DFT results

Pd4La2Ca3 (P21/c); r2SCAN; unscreened plasma frequency 2.15 eV; Fermi velocity vF (rms) 3.20 ×10⁵ m/s; ρ·λ 36.2 ×10⁻¹⁶ Ω m²; smallest principal plasma frequency 1.97 eV; Drude plasma energy (maximum over directions) 2.35 eV; ρ × λ (best axis) 31.1 ×10⁻¹⁶ Ω m²
HfVW (Imma); r2SCAN (remark: metallic, and in good metals electrons carry most of the heat); ratio of bulk modulus to shear modulus 3.56; longitudinal speed of sound 4.47 km/s; transverse sound velocity 2.02 km/s; mean sound speed 2.28 km/s; Debye temperature TD 264 K; lower limit of lattice thermal conductivity 0.71 W/m-K
SnAgLi2 (F-43m); r2SCAN; shear elastic modulus 25.7 GPa; tensile modulus 66.3 GPa; Poisson's ratio 0.29; crystallographic density Dx 5.70 g/cm^3; bulk modulus 52.1 GPa; Ranganathan–Ostoja-Starzewski anisotropy index 3.8
ordered In0.5Ga3.5Sn (Cmmm); r2SCAN; density of states at the Fermi energy 0.35 per eV per atom
Mg2CaAs2 (P-3m1); r2SCAN shifted to the HSE06 gap; static refractive index n(0) 2.80; electronic part of the relative permittivity (εel) 7.85; refractive index at a wavelength of 589 nm 3.16; birefringence in the long-wavelength limit 0.063; Δn(589 nm) 0.114; optical absorption edge at 1 μm⁻¹ (direct transitions only) 2.56 eV
In2Au15Ca2 (R-3m); r2SCAN; minimum Au–Au interatomic distance 2.74 Å; minimum In–In interatomic distance 2.87 Å; dNN(Ca–Au) 3.26 Å
Ra3Sb2S8 (P-3m1); r2SCAN+rVV10; energy offset between the first and second valence bands 0.07 eV
ScLi2IO6 (R3); HSE06; computed VBM–CBM gap 4.7 eV